[r2SCAN+D3(BJ)] C3IN in P2_1/m, under 3 GPa pressure: calculated smallest valence-to-conduction band gap at the same k-point = 2.874 eV